Simulation summary

formula	symmetry	method	shear modulus [GPa]	modulus of elasticity in tension [GPa]
Ba3Sn2	P43212	r2SCAN+rVV10	17	43
Mg₈Zn₃SnTe₁₂ (magnesium zinc tin telluride)	P1, no. 1	r2SCAN+rVV10	11	30
Ta₆NbW₃ intermetallic	P4/mmm, no. 123	DFT-r2SCAN	63	174
PrPt₄B (praseodymium platinum boride)	P6/mmm, no. 191	DFT-r2SCAN	71	190
Cs2AgNbS4	Fddd	r2SCAN+rVV10	8	20
SrCo₆O₁₁ (strontium cobalt oxide)	P6₃/mmc, no. 194	DFT-r2SCAN	111	287
PaNi₃ intermetallic	R3̄m, no. 166	DFT-r2SCAN	66	178
YCoIn₅ intermetallic	P4/mmm, no. 123	DFT-r2SCAN	41	104
Ag2CdSnSe2S2	Pc	r2SCAN+rVV10	12	34
ScZr₁₂In₃ intermetallic	P4/mmm, no. 123	DFT-r2SCAN	48	124
1T-Gd₂CCl₂	-	r2SCAN+rVV10	23	58
La₂Te₂S	Pnma, no. 62	r2SCAN+rVV10	23	60
Ca₂₆NiO₂₇ (calcium nickel oxide)	Fm3̄m, no. 225	DFT-r2SCAN	81	198
La5Sn2Te2	Cmce	DFT-r2SCAN	24	62
AlGa₂AsSe₃	P1, no. 1	DFT-r2SCAN	30	74
Mo₂LaSi₂C	P4/mmm, no. 123	DFT-r2SCAN	109	270